First-principles data

r²SCAN+rVV10 predicts that Ga3Se4 in P-43m has a net magnetization of 0.0 Bohr magnetons per atom.